Crystal, Symmetry, System, Theory, Remark, Work function [eV]
SnPtMg(10-10) surface, "P-62m, No. 189", thickness t = 4.3 Å, r2SCAN, doubtful, 4.21
Pd8Ta(100) surface, "I4/mmm, No. 139", thickness t = 16.5 Å, PBEsol, -, 4.82
Mg3Ca(10-11) surface, "P63/mmc, No. 194", thickness t = 11.8 Å, HISS, -, 3.48
GaZnAg, -, "(11-20)-oriented film, thickness: approx. 9 Å", LDA, -, 4.62
Al2AuPtCa(100) surface, "P4/nmm, No. 129", thickness t = 8.6 Å, r2SCAN, -, 3.89
Cu2GeS3, Imm2, "(010) surface, 22.1 Å film", SG4, -, 4.64
ordered In0.5Ga0.5S0.75Se0.25, -, "substitutional germanium on the gallium site (next to 1 In and 3 S) in a sheet, x_Ge = 25%", LDA, doubtful, 4.88
AgAu5Sc6(010) surface, "Cmmm, No. 65", thickness t = 21.5 Å, r2SCAN, -, 3.68